DFT results

Q: What does PBE0-D3(BJ) give for the gas-phase reaction TiF4(NHMe2) → TiF4 + HNMe2?
A: The Ti-N bond length to the leaving ligand in the reactant is 2.294 Å, the total Mayer-Wiberg bond order to the leaving ligand is 0.29, the relaxed force constant of the bond that breaks is 83 N/m, the Bader charge of the leaving ligand in the reactant is 0.12 e and the unrelaxed electronic dissociation energy is 134 kJ mol⁻¹.

Q: What does PBE0-D3(BJ) give for the gas-phase reaction Ti(NH2)4 → Ti(NH2)3 + NH2?
A: The Ti-N bond length to the leaving ligand in the reactant is 1.893 Å, the total Mayer-Wiberg bond order to the leaving ligand is 1.04, the relaxed force constant of the bond that breaks is 315 N/m, the Bader charge of the leaving ligand in the reactant is -0.55 e and the unrelaxed electronic dissociation energy is 396 kJ mol⁻¹.

Task: estimate the PBE0-D3(BJ) result for the gas-phase reaction TiCl4(NMe3) → TiCl4 + NMe3.
Answer: Ti-N bond length to the leaving ligand in the reactant 2.405 Å, total Mayer-Wiberg bond order to the leaving ligand 0.28, relaxed force constant of the bond that breaks 52 N/m, Bader charge of the leaving ligand in the reactant 0.10 e and unrelaxed electronic dissociation energy 132 kJ mol⁻¹

Task: estimate the PBE0-D3(BJ) result for the gas-phase reaction TiF4(NH3) → TiF4 + NH3.
Answer: Ti-N bond length to the leaving ligand in the reactant 2.300 Å, total Mayer-Wiberg bond order to the leaving ligand 0.30, relaxed force constant of the bond that breaks 76 N/m, Bader charge of the leaving ligand in the reactant 0.10 e and unrelaxed electronic dissociation energy 113 kJ mol⁻¹

Q: What does PBE0-D3(BJ) give for the gas-phase reaction TiCl(NMe2)3 → TiCl(NMe2)2 + NMe2?
A: The Ti-N bond length to the leaving ligand in the reactant is 1.872 Å, the total Mayer-Wiberg bond order to the leaving ligand is 1.06, the relaxed force constant of the bond that breaks is 336 N/m, the Bader charge of the leaving ligand in the reactant is -0.46 e and the unrelaxed electronic dissociation energy is 356 kJ mol⁻¹.

Q: What does PBE0-D3(BJ) give for the gas-phase reaction Ti(NMe2)3(OH) → Ti(NMe2)2(OH) + NMe2?
A: The Ti-N bond length to the leaving ligand in the reactant is 1.894 Å, the total Mayer-Wiberg bond order to the leaving ligand is 0.97, the relaxed force constant of the bond that breaks is 306 N/m, the Bader charge of the leaving ligand in the reactant is -0.51 e and the unrelaxed electronic dissociation energy is 352 kJ mol⁻¹.